Computed values

Q: What does one-shot HSE06 on r2SCAN+rVV10 orbitals and geometries give for a free-standing (011) film of 8 cation layers cut from polar orthorhombic (Pca21) HfO2 (polar axis c, with 1 × (Cl⁻ added on the positive face and H⁺ added on the negative face) per 37 Å² cell) (remark: not checked against measurements; the bare film is only metastable)?
A: The reaction energy relative to the bare film per pair of charges added to the surfaces, with uptake of HCl (negative if favorable) is -3.169 eV.

Task: estimate the rev-vdW-DF2 result for the band of the Si-O stretch of OH bonded to Si (the higher in wavenumber of 2 such; one mode per cell) at the reacting site after the step O-Ru(EtCp)* + N2H4 → O-Ru(NHNH2)* + EtCpH (earlier: Ru(EtCp)(dmpd) binds at O-H and loses dmpd as Hdmpd; dmpd = 2,4-dimethylpentadienyl) on α-cristobalite SiO2(101) with 4.9 single silanols per nm² (1.6 nm² cell) (remark: the product may have lower forms).
Answer: ⟨d⟩ of the stretching bonds 1.619 Å